Computed values

CsMgAgS2 (Cmme) by HISS+SOC -> calculated smallest direct gap 3.761 eV, shear modulus (Hill average) 8.89 GPa, Young's modulus (Hill average) 23.31 GPa, Poisson's ratio (Hill average) 0.311, longitudinal speed of sound in a polycrystal 2.879 km/s, transverse speed of sound in a polycrystal 1.507 km/s
LaLuV2O8 (I-4m2), +1% equibiaxial strain in (001), other strain components zero by r²SCAN+rVV10 -> calculated smallest direct gap 3.366 eV
ordered Mg0.125Hg0.25Zn0.625Se (P3m1) by r²SCAN -> calculated smallest direct gap 0.602 eV
Si3GeSn2 (I-4m2) by B3LYP -> calculated smallest direct gap 1.258 eV
NaAlAsH (P63mc) by DD-PBE0 -> calculated smallest direct gap 3.559 eV
Al2NP (Pmc21), -1% (010) biaxial strain by HSE06 -> calculated smallest direct gap 1.517 eV
Ba3Sr4O7 (Immm), uniaxial ε_[001] = -3.6%, ε_⊥ = 0 by HSE06 -> calculated smallest direct gap 3.772 eV
Y2SSe2 (Immm), +3% equibiaxial strain in (100), other strain components zero by HSE06 -> calculated smallest direct gap 2.489 eV
Ba2Nb2O7 (C2/m), -1.5% axial strain in the [010] direction by LDA -> calculated smallest direct gap 4.212 eV
RbLiCdS2 (I-4m2) by DD-PBE0 -> calculated smallest direct gap 3.479 eV
MgBi2Te4 (R-3m) by DD-RSH-CAM -> calculated smallest direct gap 1.116 eV
Mg2Al2S3Te2 (P-3m1), at 1.5 GPa by DD-RSH-CAM+SOC -> calculated smallest direct gap 4.032 eV
B3NP2 (Imm2), +2.4% axial strain in the [001] direction by evGW@r²SCAN -> calculated smallest direct gap 2.231 eV
Rh2O3(II)-type indium(III) oxide, +0.75% axial strain in the [010] direction by PBEsol -> calculated smallest direct gap 0.886 eV; vs expt.: unstrained In2O3 (cubic, Ia-3): band gap = 2.8 eV (direct)
Cd2Be4S3Se3 (P3m1) by HISS+SOC -> calculated smallest direct gap 3.609 eV, hole mass (harmonic mean over directions) 0.543 m_e
SrSnTeO6 (P312) by HSE06 -> calculated smallest direct gap 4.815 eV, shear modulus (Hill average) 48.52 GPa, Young's modulus (Hill average) 125.1 GPa, elastic constant C11 232.3 GPa, elastic constant C12 109.3 GPa, elastic constant C13 50.05 GPa
CsClF6 (R-3) by HSE12 -> calculated smallest direct gap 4.966 eV
Na2ZnGeSeS3 (Cm), on the lattice of Na2ZnSnSeS3 by LDA -> calculated smallest direct gap 0.971 eV
ordered Hf0.5Zr0.5S2 (P-3m1), +0.75% (0001) biaxial strain by HSE06+D3(BJ) -> calculated smallest direct gap 2.356 eV
PbPtS3Se (C2/m), keeping the SnPtS3Se lattice by HSE06 -> calculated smallest direct gap 0.606 eV
ordered Cd0.2Hg0.6Zn0.2S (R3m) by r²SCAN50 -> calculated smallest direct gap 3.342 eV
LaPtI (P-3m1), +0.75% (0001) biaxial strain by M06-SX -> calculated smallest direct gap 1.492 eV
Ga2AsSb (Cm), -1.5% uniaxial strain along [100] by CAM-B3LYP -> calculated smallest direct gap 3.002 eV; vs expt.: unstrained GaAs0.5Sb0.5 (alloy, F-43m): band gap = 0.81 eV
AsOF (Pna21) by r²SCAN50 -> calculated smallest direct gap 8.569 eV
Zr3GeO8 (I-42m), +2% (110) biaxial strain by HSE06 -> calculated smallest direct gap 5.864 eV
LaNaS2 (R3m) by vdW-DF2 -> calculated smallest direct gap 2.809 eV
Rb2PbSe2O8 (R-3m) by PBEsol -> calculated smallest direct gap 3.906 eV
KAg2SbSe4 (I-42m), -0.5% (100) biaxial strain by HISS -> calculated smallest direct gap 2.202 eV, energy relative to the unstrained cell 0.118 meV/atom, mean in-plane stress, positive in tension -0.128 GPa
NiAs-type magnesium selenide, +3% equibiaxial strain in (0001), other strain components zero by HSE06 -> calculated smallest direct gap 2.865 eV; vs expt.: unstrained MgSe (zinc blende, F-43m): band gap = 4.05 eV (300 K)
CsSrH2F (P4/mmm), +3% (001) biaxial strain by HSE06 -> calculated smallest direct gap 3.842 eV
TiSnO4 (I-4m2) by HSE06 -> calculated smallest direct gap 4.322 eV
In2Ga3P3As2 (R3m) by HSE03 -> calculated smallest direct gap 0.768 eV